Task: estimate the ωB97M-V//r2SCAN+rVV10 result for the reaction Al* + 3 F* + DME(g) → Al vacancy + AlF3(DME)(g) (DME = 1,2-dimethoxyethane) at a top Al atom (originally bonded to 3 F and 3 O) on fluorinated alpha-Al2O3(0001), 10.2 F/nm² (for a reconstructed variant of the surface, lateral cell area 1.37 nm²) (remark: not checked against measurements; the surface has many rebuilt forms, and lower ones may exist).
Answer: ΔE_rxn per atom removed (overall reaction) 2.94 eV

Q: What does r2SCAN+rVV10 give for the etch reaction AlF3(s) + PEt3(g) → AlF3(PEt3)(g) of bulk solid AlF3 [R-3c]?
A: The ΔE_rxn per atom removed (overall reaction) is 1.64 eV.

Task: estimate the ωB97M-V//r2SCAN+rVV10 result for the reaction Sn* + 4 F* + NMe3(g) → Sn vacancy + SnF4(NMe3)(g) at a top Sn atom (originally bonded to 6 F) on SnF4(001) (1.65 nm² cell) (remark: not checked against measurements).
Answer: ΔE_rxn per atom removed (overall reaction) 2.74 eV

Task: estimate the rev-vdW-DF2//r2SCAN+rVV10 result for the reaction Zr* + 4 F* + 2 SiBr4(g) → Zr vacancy + ZrF2Br2(g) + 2 SiFBr3(g) at a top Zr atom (originally bonded to 6 F; already out on the surface, 6.4 Å from its lattice site) on F-terminated m-ZrO2(-111) (18.0 F nm⁻²) (for a reconstructed variant of the surface, lateral cell area 1.33 nm²) (remark: r2SCAN+rVV10 missed its lab check on which materials etch; the surface has many rebuilt forms, and lower ones may exist; the surface is metastable, as it has a lower form).
Answer: ΔE_rxn per atom removed (overall reaction) 1.50 eV

Task: estimate the ωB97M-V//r2SCAN+rVV10 result for the reaction Zr* + 4 F* + 3 Si(CH3)3(OCH3)(g) → Zr vacancy + ZrF(OCH3)3(g) + 3 SiF(CH3)3(g) at a top Zr atom (originally bonded to 6 F) on amorphous-phase ZrF4 (lateral cell area of 1.39 nm²) (remark: r2SCAN+rVV10 missed its lab check on which materials etch; one site of one small amorphous model).
Answer: ΔE_rxn per atom removed (overall reaction) 2.71 eV

Q: What does HSE06-D3(BJ)//r2SCAN+rVV10 give for the etch reaction ScF3(s) + 2 N2H4(g) → ScF3(N2H4)2(g) of bulk ScF3 [Pm-3m] (remark: only r2SCAN+rVV10 has a lab check's verdict)?
A: The ΔE_rxn per atom removed (overall reaction) is 1.09 eV.

Q: What does HSE06-D3(BJ)//r2SCAN+rVV10 give for the etch reaction SrF2(s) + PMe3(g) → SrF2(PMe3)(g) of bulk solid SrF2 [Fm-3m] (remark: only r2SCAN+rVV10 has a lab check's verdict)?
A: The ΔE_rxn per atom removed (overall reaction) is 3.79 eV.

Q: What does ωB97M-V//r2SCAN+rVV10 give for the reaction Hf* + 4 F* + 2 iPrOH(g) → Hf vacancy + HfF2(OiPr)2(g) + 2 HF(g) at a top Hf atom (originally bonded to 6 F) on (100) facet of HfF4 (lateral cell area of 1.52 nm²) (remark: r2SCAN+rVV10 missed its lab check on which materials etch)?
A: The ΔE_rxn per atom removed (overall reaction) is 4.37 eV.